First-principles data

Li2CrF6 (space group P21/c, no. 14) by r2SCAN+U => effective density of states at the valence band edge at 300 K 9e+20 cm⁻³, energy offset ΔE to the next same-spin valence band 0.00 eV, splitting between the highest spin-up and highest spin-down valence states 1.24 eV
MnWF6 (space group R-3) by r2SCAN+U => effective density of states at the valence band edge at 300 K 7e+20 cm⁻³, energy offset ΔE to the next same-spin valence band 0.00 eV, splitting between the highest spin-up and highest spin-down valence states 0.77 eV
CuCr2O6 (space group P-1, no. 2) by r2SCAN+U => effective density of states at the valence band edge at 300 K 6.7e+19 cm⁻³, energy offset ΔE to the next same-spin valence band 0.28 eV, splitting between the highest spin-up and highest spin-down valence states 0.74 eV
C8H11Cl3CuN4O3 (space group P-1, no. 2) by r2SCAN+rVV10 => effective density of states at the valence band edge at 300 K 5.4e+20 cm⁻³, energy offset ΔE to the next same-spin valence band 0.01 eV, splitting between the highest spin-up and highest spin-down valence states 0.19 eV
KPuP2S7 (space group P21/c) by r²SCAN => effective density of states at the valence band edge at 300 K 7e+20 cm⁻³, energy offset ΔE to the next same-spin valence band 0.00 eV, splitting between the highest spin-up and highest spin-down valence states 1.05 eV
In2VBr4 (space group Pbam, no. 55) by r2SCAN+U+rVV10 => effective density of states at the valence band edge at 300 K 7.1e+18 cm⁻³, energy offset ΔE to the next same-spin valence band 0.06 eV, splitting between the highest spin-up and highest spin-down valence states 0.60 eV
CoFe3(PO4)4 (space group Pm) by r2SCAN+U => effective density of states at the valence band edge at 300 K 3.3e+20 cm⁻³, energy offset ΔE to the next same-spin valence band 0.06 eV, splitting between the highest spin-up and highest spin-down valence states 0.12 eV
SrVO(PO4) (space group C2/c) by r2SCAN+U => effective density of states at the valence band edge at 300 K 2.5e+20 cm⁻³, energy offset ΔE to the next same-spin valence band 0.00 eV
RbGe2VCl8 (space group P-1, no. 2) by r2SCAN+U+rVV10 => effective density of states at the valence band edge at 300 K 9.1e+19 cm⁻³, energy offset ΔE to the next same-spin valence band 0.16 eV, splitting between the highest spin-up and highest spin-down valence states 0.44 eV
Sr2CrOsO6 (space group R-3) by r2SCAN+U => effective density of states at the valence band edge at 300 K 2.2e+20 cm⁻³, energy offset ΔE to the next same-spin valence band 0.01 eV, splitting between the highest spin-up and highest spin-down valence states 0.74 eV
K5MnCl8 (space group Cmmm) by r2SCAN+U+rVV10 => effective density of states at the valence band edge at 300 K 7.6e+20 cm⁻³, energy offset ΔE to the next same-spin valence band 0.56 eV, splitting between the highest spin-up and highest spin-down valence states 0.61 eV
Pr2RhNpO8 (space group P-1) by r²SCAN => effective density of states at the valence band edge at 300 K 2.4e+20 cm⁻³, energy offset ΔE to the next same-spin valence band 0.38 eV, splitting between the highest spin-up and highest spin-down valence states 0.18 eV
Cr3V(PO4)6 (space group P1, no. 1) by r2SCAN+U => effective density of states at the valence band edge at 300 K 1.9e+20 cm⁻³, energy offset ΔE to the next same-spin valence band 0.05 eV, splitting between the highest spin-up and highest spin-down valence states 0.48 eV
NaCuUS3 (space group Cmcm, no. 63) by r²SCAN => effective density of states at the valence band edge at 300 K 5.3e+20 cm⁻³, energy offset ΔE to the next same-spin valence band 0.00 eV, splitting between the highest spin-up and highest spin-down valence states 0.80 eV
UAm3O7 (space group Cmcm, no. 63) by r2SCAN+U => effective density of states at the valence band edge at 300 K 1.1e+20 cm⁻³, energy offset ΔE to the next same-spin valence band 0.07 eV, splitting between the highest spin-up and highest spin-down valence states 2.68 eV
SrLaO2(O2) (space group Cm) by r²SCAN => effective density of states at the valence band edge at 300 K 8.9e+19 cm⁻³, energy offset ΔE to the next same-spin valence band 0.29 eV, splitting between the highest spin-up and highest spin-down valence states 0.22 eV
Cs3WF6 (space group P4/mnc, no. 128) by r2SCAN+U => effective density of states at the valence band edge at 300 K 3.1e+21 cm⁻³, energy offset ΔE to the next same-spin valence band 0.00 eV
GdMn3V4O12 (space group R-3, no. 148) by r2SCAN+U => effective density of states at the valence band edge at 300 K 8.7e+20 cm⁻³, energy offset ΔE to the next same-spin valence band 0.00 eV, splitting between the highest spin-up and highest spin-down valence states 2.50 eV
SmCoB5O10 (space group P21/c, no. 14) by r2SCAN+U => effective density of states at the valence band edge at 300 K 7.7e+20 cm⁻³, energy offset ΔE to the next same-spin valence band 0.00 eV, splitting between the highest spin-up and highest spin-down valence states 0.21 eV
KSrVCl6 (space group P-31c, no. 163) by r2SCAN+U+rVV10 => effective density of states at the valence band edge at 300 K 8.8e+20 cm⁻³, energy offset ΔE to the next same-spin valence band 0.00 eV, splitting between the highest spin-up and highest spin-down valence states 0.91 eV
Ba2RhRuO6 (space group C2/m, no. 12) by r²SCAN => effective density of states at the valence band edge at 300 K 4e+19 cm⁻³, energy offset ΔE to the next same-spin valence band 0.00 eV, splitting between the highest spin-up and highest spin-down valence states 0.17 eV
FrPuSbO6 (space group C2/m, no. 12) by r²SCAN => effective density of states at the valence band edge at 300 K 1.9e+20 cm⁻³, energy offset ΔE to the next same-spin valence band 0.48 eV, splitting between the highest spin-up and highest spin-down valence states 0.83 eV
SrBiRhO6 (space group P-31c, no. 163) by HSE06 => effective density of states at the valence band edge at 300 K 4.4e+20 cm⁻³
TlNp2Br6 (space group C2/m, no. 12) by r2SCAN+rVV10 => effective density of states at the valence band edge at 300 K 1.8e+20 cm⁻³, energy offset ΔE to the next same-spin valence band 0.96 eV